Calculated properties

| compound | space group | system | method | remark | result | lab value |
|---|---|---|---|---|---|---|
| CeAl3 (cerium trialuminide) | Pm-3m | - | r2SCAN meta-GGA | - | lattice parameter along the a axis 4.321 angstrom; calculated density 4.550 g/cm^3; average distance from each atom to its closest neighbor 3.055 angstrom; minimum interatomic distance 3.055 angstrom | CeAl3 (P63/mmc): density 4.297 g/cm³ (X-ray density) |
| antifluorite magnesium germanide | Fm-3m | - | r2SCAN meta-GGA | - | lattice parameter along the a axis 6.353 angstrom | a = 6.38 Å (antifluorite, 298 K) |
| marcasite-type iron diselenide | - | (010) surface plane, d_slab = 14.5 Å | HSEsol | doubtful | ionisation energy 5.45 eV | - |
| ordered Ga0.5Al0.5P0.5As0.5 | P3m1 | (11-20) surface plane, d_slab = 3.9 Å | r2SCAN meta-GGA | - | surface formation energy 0.66 J/m2 | - |
| SSb2SeTe | R3m | 2D sheet, 1-layer-thick film | PBE+D3(BJ) | - | energy of cleavage 0.41 J/m2 | - |
| orthorhombic molybdenum monoboride | - | neutral interstitial oxygen, 28-atom supercell, Mo-rich conditions | r2SCAN meta-GGA | doubtful: it includes the strain energy of another functional's geometry | defect formation enthalpy ΔH_f 3.50 eV | - |
| rokühnite (Cl2FeH4O2) | - | neutral chlorine vacancy defect, simulation box of 36 atoms | HSE03 | - | calculated energy separation between the highest filled and lowest empty states 1.486 eV; total spin moment m_s of the cell 15 μ_B; max. atomic spin moment m_s 3.677 μ_B | - |
| orthorhombic Ag3Sn | - | (100) surface plane, d_slab = 4.9 Å | r2SCAN+rVV10 | - | calculated energy band gap 0.00 eV | bulk Ag3Sn (Pmmn): band gap 0 eV (a metal, no gap) |
| CrB-type calcium monosilicide | - | (001) surface plane, d_slab = 9.7 Å | WC | - | calculated energy band gap 0.00 eV | - |
| Sr2HfTiO6 | Fm-3m | - | DFT (PBE) | - | ⟨ε_∞⟩ 5.173; n_avg (long-wavelength limit, mean over directions) 2.274; birefringence Δn (n_e − n_o) 0.000 | - |
| ordered PtS0.5Se1.5 | P2/m | - | optB88-vdW | - | near-Fermi-level density of states (DOS, window half-width ≈ 0.4 eV) 0.223 states/eV per atom | - |
| SrPd2AsP | Fmm2 | - | DFT (PBEsol) | - | near-Fermi-level density of states (DOS, window half-width ≈ 0.4 eV) 0.423 states/eV per atom | - |